DFT results

Co3Sn3Si (Cm), +2% isotropic strain within the (001) plane by LDA -> N(E) within ~0.2 eV of E_F 0.614 states/eV per atom, E_strained − E_unstrained 6.655 meV/atom, mean in-plane normal stress in the tension-positive convention 3.132 GPa
Cd3Se2Te (P3m1) by PBE -> lattice parameter a 4.489 Å, lattice parameter c 10.99 Å, ρ_calc 5.389 g/cc, average nearest-neighbor distance 2.713 Å, shortest Te–neighbor distance in the first coordination shell 2.816 Å, maximum distance from Te to its first-shell neighbors 2.865 Å
KLaNb2O6 (P4/mmm) by PBE -> N(E) within ~0.2 eV of E_F 0.291 states/eV per atom
CdSn5O6, 2D sheet by PBE0@PBE -> calculated E_gap 3.09 eV
tiemannite (mercury selenide), +1.2% isotropic strain within the (001) plane by PBEsol -> min. optical phonon freq. at Γ (imag. as negative) 120.5 cm⁻¹
In3GaTe4 (P3m1), -3% isotropic strain within the (0001) plane by TASK -> calculated E_gap 1.49 eV
CaHfO2S (P4/mmm), at a pressure of 3 GPa by PBE -> dilatation ΔV/V -2.477 %
SrIn2Ag (P4/mmm), +3% [100] uniaxial strain, lateral dimensions fixed by PET-OMat-S (machine-learned potential) -> E_strained − E_unstrained 3.696 meV/atom, longitudinal stress in uniaxial tension (+) or compression (−) 1.435 GPa
HfZr4N5 (I4/m), -1% uniaxial strain along [001] by LDA -> calculated E_gap 0.00 eV
AuInCr4S8 (F-43m), spins alternating (001) planes by HSE06 -> calculated direct band gap 1.508 eV, highest spin moment of any atom 2.716 μ_B
NbTi3Al4 (P4/mmm) by PET-OMAD-S (machine-learned potential) -> min. optical phonon freq. at Γ (imag. as negative) 162.4 cm⁻¹
Ta2AsP (Imm2), +1% isotropic strain within the (001) plane by PBE -> cell volume per atom 16.9 Å³/atom
Mg2AuIn (Pmm2), +2% isotropic strain within the (010) plane by PBE (remark: doubtful) -> E_strained − E_unstrained 3.741 meV/atom
RbKPtI6 (F-43m) by PBEsol -> lattice parameter a 11.10 Å, ρ_calc 5.247 g/cc, average nearest-neighbor distance 2.948 Å, shortest K–neighbor distance in the first coordination shell 3.927 Å, maximum distance from K to its first-shell neighbors 3.927 Å
Ba3SO6, sheet by GLLB-SC -> calculated direct band gap 7.035 eV
Na2O (sodium oxide) (Pnma), uniaxial strain ∥ [100]: +3% by LDA -> electron effective mass m* 0.27 m_0